When Sb<sub>2</sub>SeS<sub>2</sub> [R-3m, no. 166] is calculated with HSE06 with spin–orbit coupling, the intrinsic σ/τ along the a axis at 600 K is 0.0061 ×10¹⁸ per Ω m s, the intrinsic σ/τ along the a axis at 900 K is 0.14 ×10¹⁸ per Ω m s, the undoped electrical conductivity over relaxation time along the c axis at 600 K is 0.0017 ×10¹⁸ per Ω m s and the undoped electrical conductivity over relaxation time along the c axis at 900 K is 0.038 ×10¹⁸ per Ω m s. We ran r2SCAN on orthorhombic dicalcium stannide and found that its mean longitudinal optical phonon energy is 20 meV. When Ti<sub>2</sub>GeSi<sub>3</sub> [C222<sub>1</sub>, no. 20] is calculated with r2SCAN, the temperature coefficient of resistivity at room temperature is 0.41 % per K, the resistivity ρ at T = 77 K is 1.0 μΩ·cm, the 8 nm wire resistivity at room temperature along the best of three axes is 24 μΩ·cm, the electronic mean free path λ at room temperature weighted by contribution to the current is 11 nm, the Drude momentum relaxation time at room temperature is 14 fs and the electronic part of the thermal conductivity at room temperature derived from the electrical resistivity via the W–F law is 58 W/(m·K). We ran PBEsol with spin–orbit coupling on La<sub>3</sub>SnTe<sub>2</sub> [Immm, no. 71] and found that its electron-phonon resistivity at 300 K is 29.0 μΩ·cm.